{"compound": "monoclinic Na4FeO2Cl3", "space_group": "P2/m, monoclinic", "method": "r2SCAN+U", "crystallographic density Dx [g cm⁻³]": 2.22, "decomposition energy (negative if stable) [meV/atom]": 157}
{"compound": "tetragonal sodium indium fluoride (NaInF4)", "space_group": "I41/amd, tetragonal", "method": "r²SCAN", "crystallographic density Dx [g cm⁻³]": 4.96, "decomposition energy (negative if stable) [meV/atom]": 6, "cohesive energy [eV atom⁻¹]": 4.03}
{"compound": "hexagonal Hf3Ta3NiGa2 intermetallic", "space_group": "P-62m, hexagonal", "method": "r²SCAN", "crystallographic density Dx [g cm⁻³]": 13.22, "decomposition energy (negative if stable) [meV/atom]": 74, "cohesive energy [eV atom⁻¹]": 6.26, "N(EF) [per eV per atom]": 0.63}
{"compound": "monoclinic mercuric bromoiodide (HgIBr)", "space_group": "C2/m, monoclinic", "method": "r2SCAN+rVV10", "crystallographic density Dx [g cm⁻³]": 6.34, "decomposition energy (negative if stable) [meV/atom]": 2, "cohesive energy [eV atom⁻¹]": 1.66}
{"compound": "trigonal CsFe(SO4)2", "space_group": "P-3, trigonal", "method": "r2SCAN+U", "crystallographic density Dx [g cm⁻³]": 3.43}
{"compound": "tetragonal TaCo8 intermetallic", "space_group": "I4/mmm, tetragonal", "system": "spin-paired calculation", "method": "r²SCAN", "crystallographic density Dx [g cm⁻³]": 11.17, "cohesive energy [eV atom⁻¹]": 4.76, "N(EF) [per eV per atom]": 1.773}
{"compound": "trigonal Ti4CrMn6Fe intermetallic", "space_group": "P-3m1, trigonal", "method": "r²SCAN", "crystallographic density Dx [g cm⁻³]": 6.19, "decomposition energy (negative if stable) [meV/atom]": 50, "cohesive energy [eV atom⁻¹]": 3.94, "N(EF) [per eV per atom]": 0.76}
{"compound": "rhombohedral LuMgNi4Sn2 intermetallic", "space_group": "R-3m, rhombohedral", "method": "r²SCAN", "crystallographic density Dx [g cm⁻³]": 9.18, "cohesive energy [eV atom⁻¹]": 4.23, "N(EF) [per eV per atom]": 0.51}
{"compound": "tetragonal tripotassium orthovanadate (K3VO4)", "space_group": "I-42m, tetragonal", "method": "r2SCAN+D3", "crystallographic density Dx [g cm⁻³]": 2.66, "decomposition energy (negative if stable) [meV/atom]": 44}
{"compound": "rhombohedral Ba2Ag11Al6 intermetallic", "space_group": "R-3m, rhombohedral", "system": "spin-paired calculation", "method": "r²SCAN", "crystallographic density Dx [g cm⁻³]": 7.21, "cohesive energy [eV atom⁻¹]": 3.17, "N(EF) [per eV per atom]": 0.341}
{"compound": "triclinic lithium rhodium oxide (Li3RhO3)", "space_group": "P-1, triclinic", "method": "r²SCAN", "crystallographic density Dx [g cm⁻³]": 4.61, "decomposition energy (negative if stable) [meV/atom]": 15, "cohesive energy [eV atom⁻¹]": 4.32}
{"compound": "orthorhombic barium manganese arsenide (Ba2Mn3As4)", "space_group": "Amm2, orthorhombic", "method": "r²SCAN", "crystallographic density Dx [g cm⁻³]": 5.55, "decomposition energy (negative if stable) [meV/atom]": 2, "cohesive energy [eV atom⁻¹]": 3.79}
{"compound": "monoclinic divanadium pentoxide (V2O5)", "space_group": "Cc, monoclinic", "experiment": "V2O5 (Pmmn): cohesive energy = 5.68 eV per atom (atomization enthalpy at 298 K, from measured heats, thermochemical cycle); V2O5 (orthorhombic, Pmmn): density = 3.352 g/cm³ (298 K)", "method": "r²SCAN", "crystallographic density Dx [g cm⁻³]": 4.08, "cohesive energy [eV atom⁻¹]": 5.78}
{"compound": "trigonal cobaltous fluoride (CoF2)", "space_group": "P3221, trigonal", "experiment": "CoF2 (P42/mnm): density = 4.46 g/cm³ (298 K)", "method": "r2SCAN+U", "crystallographic density Dx [g cm⁻³]": 3.97, "decomposition energy (negative if stable) [meV/atom]": 215}
{"compound": "rhombohedral Ge2TeSe", "space_group": "R3m, rhombohedral", "method": "r2SCAN+rVV10", "crystallographic density Dx [g cm⁻³]": 5.84, "decomposition energy (negative if stable) [meV/atom]": 53, "cohesive energy [eV atom⁻¹]": 3.43}
{"compound": "triclinic scandium chromium vanadium oxide (ScCrVO7)", "space_group": "P1, triclinic", "method": "r2SCAN+U", "crystallographic density Dx [g cm⁻³]": 2.95, "decomposition energy (negative if stable) [meV/atom]": 15}
{"compound": "monoclinic cesium mercury chloride (CsHg4Cl5)", "space_group": "Cm, monoclinic", "method": "r2SCAN+rVV10", "crystallographic density Dx [g cm⁻³]": 5.93, "decomposition energy (negative if stable) [meV/atom]": 37, "cohesive energy [eV atom⁻¹]": 2.05}
{"compound": "rhombohedral barium europium oxide (Ba2EuO3)", "space_group": "R-3m, rhombohedral", "method": "r2SCAN+rVV10", "crystallographic density Dx [g cm⁻³]": 7.04, "decomposition energy (negative if stable) [meV/atom]": 22, "cohesive energy [eV atom⁻¹]": 5.47, "N(EF) [per eV per atom]": 0.46}
{"compound": "orthorhombic chromium beryllium silicide (Cr2Be3Si)", "space_group": "Cmcm, orthorhombic", "method": "r²SCAN", "crystallographic density Dx [g cm⁻³]": 4.44, "decomposition energy (negative if stable) [meV/atom]": 57, "cohesive energy [eV atom⁻¹]": 4.05, "N(EF) [per eV per atom]": 0.40}
{"compound": "cubic bismuth(III) fluoride (BiF3)", "space_group": "Pm-3m, cubic", "experiment": "BiF3 (cubic, Fm-3m): density = 8.3 g/cm³ (298 K); BiF3 (phase not stated): cohesive energy = 3.47 eV per atom (heats of formation)", "method": "r²SCAN", "crystallographic density Dx [g cm⁻³]": 4.76, "cohesive energy [eV atom⁻¹]": 3.73}
{"compound": "A15 Nb3Sb", "experiment": "density = 9.126 g/cm³ (β-W)", "method": "GGA-PBE", "crystallographic density Dx [g cm⁻³]": 8.96, "decomposition energy (negative if stable) [meV/atom]": -117, "cohesive energy [eV atom⁻¹]": 6.20, "N(EF) [per eV per atom]": 0.38}
{"compound": "monoclinic cesium nickel chloride (Cs3NiCl5)", "space_group": "C2/m, monoclinic", "method": "r2SCAN+U", "crystallographic density Dx [g cm⁻³]": 3.41, "decomposition energy (negative if stable) [meV/atom]": 40}
{"compound": "monoclinic yttrium gold chloride (YAuCl6)", "space_group": "C2, monoclinic", "method": "r²SCAN", "crystallographic density Dx [g cm⁻³]": 3.36, "decomposition energy (negative if stable) [meV/atom]": 62, "cohesive energy [eV atom⁻¹]": 3.38}
{"compound": "cubic potassium lithium iridium oxide (K2LiIrO6)", "space_group": "Fm-3m, cubic", "method": "r²SCAN", "crystallographic density Dx [g cm⁻³]": 4.87, "cohesive energy [eV atom⁻¹]": 3.89}